Simulation summary

[rev-vdW-DF2] WMoTe4 [P21/m], neutral H interstitial, 24-atom cell, from the pure elements (remark: doubtful: it includes the strain energy of another functional's geometry): formation energy = 0.6 eV
[MACE-MPA-0+D3(BJ) (machine-learned potential)] ordered Ge0.5Si0.5O2 [Pc, no. 7], neutral antisite Ge on the Si sublattice (Ge(Si)), 24-atom cell, from the pure elements: formation energy = 3.5 eV